DFT results

## ordered In₀.₅Ga₀.₂₅Al₀.₂₅P (Cm, #8)
r2SCAN results
volume: 23.0 Å³ per atom

## PbCdSnS3 (P3m1)
MACE-MPA-0 (machine-learned potential) results
volume: 24.2 Å³ per atom

## Ti₂CN (Pmmn, #59)
r2SCAN results
volume: 9.8 Å³ per atom

## cesium lead antimonide CsPbSb (R3m, #160)
PET-OMat-S (machine-learned potential) results
volume: 45.2 Å³ per atom

## Hf2SnS6 (P-3m1), at 1.5 GPa
r2SCAN+D3(BJ)+SOC results
volume: 21.6 Å³ per atom

## lithium rhodium nickel carbide LiRh₂NiC (P4/mmm, #123)
MACE-MPA-0 (machine-learned potential) results
volume: 12.1 Å³ per atom

## HgCu (R-3m)
HSE06 results
volume: 16.5 Å³ per atom

## ordered CdS₀.₅Se₀.₅ (I4₁/amd, #141), -0.75% (001) biaxial strain
HSE06 results
volume: 21.4 Å³ per atom

## HfNb4 (C2/m)
SG4 results
volume: 18.2 Å³ per atom

## GaBNAs (P6̄m2, #187), pressure: 0.5 GPa
r2SCAN+rVV10 results
volume: 15.8 Å³ per atom

## tungsten phosphide WP₄ (C2/c, #15)
r2SCAN results
volume: 16.3 Å³ per atom

## RuGaGe (F-43m)
r2SCAN results
volume: 16.7 Å³ per atom

## InAl2N3 (P-3m1), at 3 GPa
PBEsol results
volume: 9.6 Å³ per atom

## ordered ZnSn₀.₅Si₀.₅As₂ (I4̄2m, #121), pressure: 0.5 GPa
PBEsol results
volume: 22.8 Å³ per atom

## Cs2HgIBr3 (Immm)
optB88-vdW results
volume: 42.7 Å³ per atom

## Rb2CdThSe4 (P2/m)
PET-OMat-S (machine-learned potential) results
volume: 32.3 Å³ per atom

## Ir-Rh compound IrRh₂ (P3̄m1, #164)
PET-OMat-S (machine-learned potential) results
volume: 14.2 Å³ per atom

## Ba-Mg-Au compound Ba₂MgAu (P3m1, #156)
rSCAN results
volume: 44.7 Å³ per atom

## NaAsTe₂ (R3̄m, #166)
PET-OMat-S (machine-learned potential) results
volume: 29.3 Å³ per atom

## RbClF (I4/mmm)
PBEsol results
volume: 24.3 Å³ per atom

## barium gold germanide BaAuGe (P6̄m2, #187)
OFR2 results
volume: 27.3 Å³ per atom

## AgCu6Si (P-6m2)
AM05 results
volume: 12.1 Å³ per atom

## tungsten boride WB₄ (P6₃/mmc, #194)
r2SCAN results
volume: 8.3 Å³ per atom

## potassium barium titanium oxide KBaTi₂O₆ (Pmm2, #25)
MACE-MPA-0 (machine-learned potential) results
volume: 12.9 Å³ per atom